At the LDA level, L12 AlPt3 (biaxially strained by -0.8% in the (110) plane) shows a volume per atom of 14.2 A^3/atom. According to Stillinger-Weber (force field), Cd6Hg2Se5Te3 (space group P3m1) has a volume per atom of 30.0 A^3/atom.